compound  symmetry  method  result
lutetium copper oxide (LuCu₆O₈)  Fm3̄m  r²SCAN  density of electronic states at εF 0.094 per eV per atom
Sr6PdPt  Amm2  r²SCAN+rVV10  real dielectric function ε1(633 nm) -7.3; imaginary part of the dielectric constant at a wavelength of 633 nm 8.4